At the ωB97X-D3(BJ) level, the pre-reaction complex of the gas-phase protolysis HfF4 + PH3 → Hf(PH2)F3 + HF (spin-zero state) shows a H-F distance (bond that the reaction forms) of 3.56 Å and a H-F Mayer bond order (bond that the reaction forms) of 0.00.